## intermetallic Sc4RuZn in No. 123
PBEsol+DMFT results
long-time d-shell moment in the paramagnet (maximum over sites): 0.016 μB
largest instantaneous d-shell magnetic moment: 1.436 μB
quasiparticle mass renormalization: 1.010